First-principles data

compound; case; theory; CBM depth below vacuum [eV]
As2Si; neutral As vacancy (site 3 of 4) in a sheet, 48-atom cell; HSE06; 5.02